Simulation summary

GeSi2 [P1] by RPBE -> calculated widest gap in the density of states around EF 0.514 eV, calculated E_LUMO − E_HOMO 0.514 eV
Zn₄GeSiO₈ [I-4], neutral O-site vacancy (VO) (next to 1 Si), supercell of 28 atoms by LDA -> calculated widest gap in the density of states around EF 2.767 eV, calculated E_LUMO − E_HOMO 2.767 eV
TiSn₃S₇Se [Cm], In replacing Sn (InSn) (next to 6 S), sublattice concentration 1/6 by LDA -> calculated widest gap in the density of states around EF 0.325 eV, calculated E_LUMO − E_HOMO 0.000 eV
Ge₂Si [Pm] by SCAN -> calculated widest gap in the density of states around EF 0.693 eV, calculated E_LUMO − E_HOMO 0.693 eV